{"compound": "cubic IrFr3F6(110) surface", "space_group": "Fm-3m", "system": "10.2 Å film", "method": "DFT-HSE06", "calculated minimum direct band gap [eV]": 2.835}
{"compound": "Ge3Se2Te", "space_group": "P21/m", "system": "(010) surface, 6.1 Å film", "method": "DFT-PBEsol", "surface energy [J m⁻²]": 0.4}